1. amorphous InGaZnO4 (cooled at 270 K/ps), Zn atom (bonded to 4 O at 1.92 to 2.02 Å), defect-free, quenched sample 8: HSE06 on r2SCAN geometries (remark: such values missed their lab check; a learned potential made the glass) zinc-67 quadrupolar coupling C_Q 17.3 MHz